{"formula": "(1 1 0) Zr5HfN3 surface", "sg": "Cmmm", "case": "Zr termination above Zr, N, Zr and Zr", "xc": "r²SCAN", "work function [eV]": 3.75}
{"formula": "(0 0 1) Ga2Ti surface", "sg": "I4_1/amd", "case": "Ga termination above Ti", "xc": "r²SCAN", "work function [eV]": 4.11}